Ba4Ag2AsP in P2/m / DFT-PBEsol (remark: without LO-TO splitting) / highest zone-center phonon frequency 192 cm⁻¹